According to r2SCAN, Ag replacing Cd (Ag$_\text{Cd}$) (site 2 of 2) in Cd$_2$ZnSe$_3$ in P3m1 (1 out of 8) has a lattice constant a of 4.184 Å, a lattice constant c of 10.48 Å, a mean distance from the doped site to its 4 nearest neighbours of 2.592 Å and a change in volume per atom of -0.946 %.
At the r2SCAN level, Si replacing Ge (Si$_\text{Ge}$) (10-fold site) in ScFe$_6$Ge$_4$ in R$\bar{3}$m (1 out of 16) (remark: not the ground state) shows a lattice constant a of 5.081 Å, a lattice constant c of 20.13 Å, a mean distance from the doped site to its 10 nearest neighbours of 2.539 Å and a change in volume per atom of -0.505 %.
At the r2SCAN level, Pt$_4$TiSi$_3$ in Cmm2 (remark: doubtful: the cells may differ in a second way, such as a distortion that only some of them made, so their differences needn't come from the stated change) shows a lattice constant a of 6.719 Å, a lattice constant b of 6.953 Å and a mean distance from Pt to its 12 nearest neighbours of 2.838 Å.
According to PBEsol, TbRh3B2 in P6/mmm has a lattice constant a of 5.365 Å and a lattice constant c of 3.088 Å.
According to r2SCAN, ordered Mg$_{0.25}$Zn$_{0.75}$Rh in R$\bar{3}$m has a lattice constant a of 4.255 Å and a lattice constant c of 20.83 Å.
According to rVV10, BiTeSe$_4$ in P$\bar{1}$ has a lattice constant a of 4.022 Å, a lattice constant b of 6.557 Å, a lattice constant c of 7.103 Å, a density of 6.272 g/cm³, a mean distance to the nearest neighbour of 2.888 Å and a mean spacing of the layers of 6.046 Å.
According to r2SCAN, SrCo2Ga5 in Immm has a lattice constant a of 4.017 Å, a lattice constant b of 6.856 Å, a lattice constant c of 10.08 Å, a density of 6.630 g/cm³, a mean distance to the nearest neighbour of 2.451 Å and a shortest distance between two atoms of 2.248 Å.
At the r2SCAN level, Ti substituting for Ta (next to 12 Pd) in Ta3Pd7Au2 in I4/mmm (1 in 6) shows a lattice constant a of 3.940 Å, a lattice constant c of 24.02 Å, a mean distance from the doped site to its 12 nearest neighbours of 2.789 Å and a change in volume per atom of -0.336 %.